Simulation summary

Crystal & Symmetry & System & Functional & Result \\
\hline
Zr₆C₅O & #12 & neutral C vacancy (site 2 of 3), calculated in a cell of 36 atoms & DFT-LDA & N(E) within ~0.4 eV of EF 0.238 states/eV per atom \\
Ni₂AuSn₄ & #166 & - & r2SCAN+rVV10 & N(E) within ~0.4 eV of EF 0.347 states/eV per atom \\
PtPdAuBi & #216 & neutral Au vacancy, calculated in a cell of 32 atoms & HSE & N(E) within ~0.4 eV of EF 0.284 states/eV per atom \\
Mg₂In₃MnS₈ & #166 & Mg-site Ag, sublattice concentration 1/4 & HSE & N(E) within ~0.4 eV of EF 0.096 states/eV per atom; DOS spin polarization near EF 89.31 %; total magnetization of the cell 7 Bohr magnetons; maximum spin magnetic moment on a single atom 4.195 Bohr magnetons \\
Rh₂ZnB & #11 & neutral Rh-on-Zn antisite defect, calculated in a cell of 32 atoms & SOGGA11 & N(E) within ~0.4 eV of EF 0.472 states/eV per atom \\
PdIn & #12 & In-site Pb (next to 5 In and 6 Pd), sublattice concentration 1/15 & r²SCAN & N(E) within ~0.4 eV of EF 0.353 states/eV per atom \\
Nb₂V₃Fe & #166 & - & GGA-PBEsol & N(E) within ~0.4 eV of EF 1.049 states/eV per atom \\
NiCu₃Al₄ & #65 & - & GGA-PBEsol & N(E) within ~0.4 eV of EF 0.209 states/eV per atom \\
AuGa₂Se₄ & #111 & Ga-site Ge, sublattice concentration 1/8 & HSE & N(E) within ~0.4 eV of EF 0.373 states/eV per atom \\
Cr2RhN & P-6m2 & neutral Cr-on-Rh antisite, 36-atom cell & r²SCAN & N(E) within ~0.4 eV of EF 0.848 states/eV per atom \\
TiTaCo₂Al₄ & #99 & Ta-site Zr, sublattice concentration 1/4 & r²SCAN & N(E) within ~0.4 eV of EF 0.641 states/eV per atom \\
TaNb₂MoS₈ & #25 & neutral Nb vacancy (site 1 of 2), calculated in a cell of 24 atoms & HISS+SOC & N(E) within ~0.4 eV of EF 0.316 states/eV per atom \\
Fe₂Pd₅Au & #55 & neutral Pd vacancy (site 1 of 3), calculated in a cell of 32 atoms & r2SCAN+rVV10 & N(E) within ~0.4 eV of EF 0.691 states/eV per atom; DOS spin polarization near EF -55.49 %; total magnetization of the cell 33.92 Bohr magnetons; maximum spin magnetic moment on a single atom 3.598 Bohr magnetons \\
Hf₃InN & #63 & - & HSE12s & N(E) within ~0.4 eV of EF 0.399 states/eV per atom \\
VW₄CN₄ & #156 & N-site As (site 4 of 4), sublattice concentration 1/16 & r²SCAN & N(E) within ~0.4 eV of EF 0.334 states/eV per atom \\
Zr₄AlGe₇ & #5 & neutral Al-on-Ge antisite defect (site 2 of 5), calculated in a cell of 48 atoms & r²SCAN & N(E) within ~0.4 eV of EF 0.221 states/eV per atom \\